Simulation summary

| Compound | Case | Method | Remark | Minimum Ga–N bond length [Å] | Distance from Ga to its farthest bonded N neighbor [Å] | Ga–Br(ads) bond length [Å] |
|---|---|---|---|---|---|---|
| clean GaN(10-10) | surface Ga atom (bonded to 3 N, and to Br of the adsorbate; 0.2 Å below the adsorbate-free surface's top heavy atom) beside intact adsorbed HBr, adsorbed at an areal density of 1.01/nm² | r2SCAN+rVV10 | at best metastable, as a reacted form is lower | 1.83 | 1.91 | 2.71 |